## polar orthorhombic (Pca21) Hf0.5Zr0.5O2 with Sr on 6.25% of the cation sites and compensating vacancies on 3.12% of the O sites, (111) film at +2% biaxial strain, one quasi-random Hf15Zr15Sr2O62 cell, single domain, axis 1 the long one and 3 along the polarization as counted from fluorite
r²SCAN results
remark: not checked against measurements; the polar phase is strongly distorted
d33,f along the film normal: 1.47 pm/V

## polar orthorhombic ZrO2 (space group 29) with cation-site Lu at 12.5% and compensating O vacancies on 3.12% of the O sublattice, mechanically free, single Zr28Lu4O62 SQS, monodomain, long axis as 1, polarization as 3, sign of P taken from the fluorite reference
r²SCAN results
remark: not checked against measurements; functionals disagree widely
clamped-film piezoelectric coefficient d33,f along c: -0.95 pm/V

## polar orthorhombic HfO2 (space group 29) with cation-site Y at 6.25% and compensating O vacancies on 1.56% of the O sublattice, biaxially strained (+1%) (001) film, one Hf30Y2O63 special quasi-random supercell, monodomain state, direction 1 the long axis and direction 3 the polar axis, with P measured from fluorite
LDA results
remark: not checked against measurements
d33,f along the film normal: -4.42 pm/V

## w-ZnO:Mg with Mg at 16.7% of cation sites, (0001) film, biaxial strain ε = -2%, one Zn40Mg8O48 quasirandom cell, no domain walls
GGA-PBEsol results
remark: the same calculation in r2SCAN+rVV10 missed its lab check
d33,f along the film normal: 4.29 pm/V

## w-Al0.67Sc0.33N:Ga with Ga at 16.7% of cation sites, (0001) film, biaxial strain ε = -2%, one Al24Sc16Ga8N48 quasirandom cell, no domain walls
GGA-PBEsol results
remark: the same calculation in r2SCAN+rVV10 missed its lab check
d33,f along the film normal: 6.61 pm/V

## polar orthorhombic (Pca21) HfO2 with Ti on 6.25% of the cation sites, (001) film at -3% biaxial strain, one quasi-random Hf30Ti2O64 cell, single domain, axis 1 the long one and 3 along the polarization as counted from fluorite
GGA-PBEsol results
remark: not checked against measurements
d33,f along the film normal: -0.70 pm/V

## polar orthorhombic (Pca21) Hf0.5Zr0.5O2 with uncompensated vacancies on 3.12% of the O sites, (001) film at 0% biaxial strain, one quasi-random Hf16Zr16O62 cell, single domain, axis 1 the long one and 3 along the polarization as counted from fluorite
r²SCAN results
remark: not checked against measurements
d33,f along the film normal: -4.61 pm/V

## polar orthorhombic ZrO2 (space group 29) with cation-site Mg at 3.12% and compensating O vacancies on 1.56% of the O sublattice, biaxially strained (-2%) (001) film, one Zr31MgO63 special quasi-random supercell, monodomain state, direction 1 the long axis and direction 3 the polar axis, with P measured from fluorite
r²SCAN+rVV10 results
remark: not checked against measurements; functionals disagree widely
d33,f along the film normal: -1.82 pm/V

## w-Al0.75Sc0.25N:La with La at 16.7% of cation sites, (0001) film, biaxial strain ε = -1%, one Al28Sc12La8N48 quasirandom cell, no domain walls
GGA-PBEsol results
remark: the same calculation in r2SCAN+rVV10 missed its lab check
d33,f along the film normal: 8.80 pm/V

## w-AlN:La with La at 8.33% of cation sites, (0001) film, biaxial strain ε = 0%, one Al44La4N48 quasirandom cell, no domain walls
GGA-PBEsol results
remark: the same calculation in r2SCAN+rVV10 missed its lab check
d33,f along the film normal: 5.19 pm/V

## titanium-doped HfO2 in the polar Pca2_1 phase, Ti on 18.8% of cation sites, mechanically free, single Hf26Ti6O64 SQS, monodomain, long axis as 1, polarization as 3, sign of P taken from the fluorite reference
HSE results
remark: not checked against measurements; functionals disagree widely
clamped-film piezoelectric coefficient d33,f along c: -8.53 pm/V

## germanium-doped ZrO2 in the polar Pca2_1 phase, Ge on 6.25% of cation sites, biaxially strained (-3%) (001) film, one Zr30Ge2O64 special quasi-random supercell, monodomain state, direction 1 the long axis and direction 3 the polar axis, with P measured from fluorite
LDA results
remark: not checked against measurements
d33,f along the film normal: -2.75 pm/V

## La,Ta-codoped polar orthorhombic HfO2 (Pca2₁) with 6.25% La and 6.25% Ta on the cation sites, biaxially strained (+2%) (001) film, one Hf28La2Ta2O64 special quasi-random supercell, monodomain state, direction 1 the long axis and direction 3 the polar axis, with P measured from fluorite
r²SCAN results
remark: not checked against measurements
d33,f along the film normal: -8.39 pm/V

## polar orthorhombic HfO2 (space group 29) with cation-site Er at 6.25% and compensating O vacancies on 1.56% of the O sublattice, biaxially strained (+2%) (111) film, one Hf30Er2O63 special quasi-random supercell, monodomain state, direction 1 the long axis and direction 3 the polar axis, with P measured from fluorite
GGA-PBEsol results
remark: not checked against measurements
d33,f along the film normal: 0.29 pm/V

## wurtzite GaN with In on 8.33% of the cation sites, (0001) film at -1% biaxial strain, one quasi-random Ga44In4N48 cell, single domain
r²SCAN results
remark: the same calculation in r2SCAN+rVV10 missed its lab check
d33,f along the film normal: 1.68 pm/V

## GaN (wurtzite), Zn content 16.7% and Hf content 16.7% of cation sites, (0001) film, biaxial strain ε = 0%, one Ga32Zn8Hf8N48 quasirandom cell, no domain walls
r²SCAN results
remark: the same calculation in r2SCAN+rVV10 missed its lab check
d33,f along the film normal: 5.36 pm/V

## germanium-doped Hf0.5Zr0.5O2 in the polar Pca2_1 phase, Ge on 6.25% of cation sites, biaxially strained (-1%) (111) film, one Hf15Zr15Ge2O64 special quasi-random supercell, monodomain state, direction 1 the long axis and direction 3 the polar axis, with P measured from fluorite
r²SCAN results
remark: not checked against measurements
d33,f along the film normal: -7.14 pm/V

## polar orthorhombic HfO2 (space group 29) with cation-site Ca at 6.25% and compensating O vacancies on 3.12% of the O sublattice, biaxially strained (-2%) (001) film, one Hf30Ca2O62 special quasi-random supercell, monodomain state, direction 1 the long axis and direction 3 the polar axis, with P measured from fluorite
GGA-PBEsol results
remark: not checked against measurements
d33,f along the film normal: -1.52 pm/V

## w-GaN:Y with Y at 8.33% of cation sites, (0001) film, biaxial strain ε = -3%, one Ga44Y4N48 quasirandom cell, no domain walls
r²SCAN results
remark: the same calculation in r2SCAN+rVV10 missed its lab check
d33,f along the film normal: 1.38 pm/V

## Al,W-codoped polar orthorhombic Hf0.5Zr0.5O2 (Pca2₁) with 12.5% Al and 6.25% W on the cation sites, mechanically free, single Hf13Zr13Al4W2O64 SQS, monodomain, long axis as 1, polarization as 3, sign of P taken from the fluorite reference
GGA-PBEsol results
remark: not checked against measurements
clamped-film piezoelectric coefficient d33,f along c: -7.02 pm/V

## polar orthorhombic (Pca21) ZrO2 with Bi on 12.5% of the cation sites and compensating vacancies on 3.12% of the O sites, stress-free, one quasi-random Zr28Bi4O62 cell, single domain, axis 1 the long one and 3 along the polarization as counted from fluorite
HSE results
remark: not checked against measurements
clamped-film piezoelectric coefficient d33,f along c: -4.91 pm/V

## Si-doped polar orthorhombic (Pca2_1) HfO2 with Si on 6.25% of cation sites, the dopants filling adjacent cation planes normal to the polar phase's c axis in turn, σ = 0, Hf30Si2O64 simulation cell, monodomain, direction 1 = longest axis, direction 3 = +P defined from the fluorite structure
LDA results
remark: not checked against measurements
clamped-film piezoelectric coefficient d33,f along c: -3.43 pm/V

## wurtzite AlN doped with Si (6.25% of cation sites), charge-compensated by cation vacancies (2.08% of cation sites), (0001) film, biaxial strain ε = +3%, one Al44Si3N48 quasirandom cell, no domain walls
r²SCAN results
remark: the same calculation in r2SCAN+rVV10 missed its lab check
d33,f along the film normal: 7.23 pm/V

## polar orthorhombic ZrO2 (space group 29) with cation-site Sr at 3.12% and compensating O vacancies on 1.56% of the O sublattice, biaxially strained (+2%) (001) film, one Zr31SrO63 special quasi-random supercell, monodomain state, direction 1 the long axis and direction 3 the polar axis, with P measured from fluorite
r²SCAN results
remark: not checked against measurements
d33,f along the film normal: -6.42 pm/V

## wurtzite GaN with In on 16.7% of the cation sites, (0001) film at +2% biaxial strain, one quasi-random Ga40In8N48 cell, single domain
r²SCAN results
remark: the same calculation in r2SCAN+rVV10 missed its lab check
d33,f along the film normal: 3.40 pm/V

## AlN (wurtzite), Zn content 8.33% and Ti content 8.33% of cation sites, (0001) film, biaxial strain ε = -1%, one Al40Zn4Ti4N48 quasirandom cell, no domain walls
r²SCAN results
remark: the same calculation in r2SCAN+rVV10 missed its lab check
d33,f along the film normal: 4.04 pm/V

## polar orthorhombic (Pca21) ZrO2 with Mg on 6.25% of the cation sites and compensating vacancies on 3.12% of the O sites, (001) film at +2% biaxial strain, one quasi-random Zr30Mg2O62 cell, single domain, axis 1 the long one and 3 along the polarization as counted from fluorite
GGA-PBEsol results
remark: not checked against measurements
d33,f along the film normal: -4.99 pm/V

## wurtzite Al0.75Sc0.25N doped with Si (6.25% of cation sites), charge-compensated by cation vacancies (2.08% of cation sites), (0001) film, biaxial strain ε = -1%, one Al32Sc12Si3N48 quasirandom cell, no domain walls
r²SCAN+rVV10 results
remark: this method missed its lab check
d33,f along the film normal: 7.39 pm/V

## polar orthorhombic Hf0.5Zr0.5O2 (space group 29) with cation-site Y at 6.25% and compensating O vacancies on 1.56% of the O sublattice, biaxially strained (+2%) (111) film, one Hf15Zr15Y2O63 special quasi-random supercell, monodomain state, direction 1 the long axis and direction 3 the polar axis, with P measured from fluorite
LDA results
remark: not checked against measurements
d33,f along the film normal: 1.13 pm/V

## w-ZnO:Mg with Mg at 33.3% of cation sites, (0001) film, biaxial strain ε = -2%, one Zn32Mg16O48 quasirandom cell, no domain walls
r²SCAN results
remark: the same calculation in r2SCAN+rVV10 missed its lab check
d33,f along the film normal: 4.58 pm/V

## wurtzite GaN with Ca on 8.33% of the cation sites and Hf on 8.33% of the cation sites, (0001) film at -2% biaxial strain, one quasi-random Ga40Ca4Hf4N48 cell, single domain
r²SCAN results
remark: the same calculation in r2SCAN+rVV10 missed its lab check
d33,f along the film normal: 2.03 pm/V

## wurtzite GaN with Y on 16.7% of the cation sites, (0001) film at +3% biaxial strain, one quasi-random Ga40Y8N48 cell, single domain
GGA-PBEsol results
remark: the same calculation in r2SCAN+rVV10 missed its lab check
d33,f along the film normal: 8.33 pm/V